Calculated properties

When the Ti-F pair (Ti on Ru's site and F off-centre on a vacant Ru site) in Ru (space group P63/mmc) (96-site supercell) is calculated with PBEsol on rescaled r2SCAN geometries (remark: the same calculation in r2SCAN missed its lab check on indium's pairs in Cu and Ag; may include binding to the vacancy beside F; the interaction reaches far, so further shells and periodic images may matter), the binding energy (of the most stable configuration found, positive if they attract) is 0.963 eV. We ran RPBE on rescaled r2SCAN geometries on the C-H interstitial pair in RuAl (space group Pm3̄m) (CsCl type structure, 108-site supercell, 2.84 Å apart, sharing 1 host neighbour, C beside 2 Al and 4 Ru, H beside 2 Ru and 2 Al) (remark: not checked against measurements) and found that its binding energy (positive if they attract) is -0.044 eV. We ran RPBE on rescaled r2SCAN geometries on the Co_Cu–P_Cu defect pair in Cu (space group Fm3̄m) (108-site supercell, 3.59 Å apart, on lattice sites 3.57 Å apart, sharing 4 host neighbours) (remark: the same calculation in r2SCAN missed its lab check on indium's pairs in Cu and Ag) and found that its binding energy (positive if they attract) is -0.031 eV. When Bi adatom on free-standing O-doped 1H-WS₂ monolayer (one upper-face S replaced by O) is calculated with RPBE on r2SCAN+rVV10 geometries (remark: the same calculation in r2SCAN+rVV10 missed its lab check), the binding energy (at its deepest site, against the free atom, positive if bound) is -0.11 eV, the energy relative to the free atom (at the transition state for passing through) is 9.30 eV, the energy relative to an adatom on the pristine sheet (at its deepest site) is 0.03 eV and the energy relative to an adatom on the pristine sheet (at the transition state for passing through) is 9.23 eV.